Computed values

[HSE06 ΔSCF on r2SCAN+rVV10 geometries] fluorinated m-HfO₂(-111) slab with 18.3 F atoms per nm² of surface, surface Hf atom (bonded to 4 F and 4 O; 2.2 Å below the adsorbate-free surface's top heavy atom; one of 2 alike) beside intact adsorbed TiCl4, adsorbed at an areal density of 0.76/nm² (remark: its lab check passed, but had no case like this; the surface is metastable, as it has a lower form; partly dissociated, with a bond stretched by over 18%; its calibration, in a metal, may not carry over; a bond of the surface opens; less sure for a transition metal in a compound): binding energy Eb of the hafnium 4f7/2 level with respect to the vacuum level of the surface without adsorbates (calibrated to one measured line) = 24.89 eV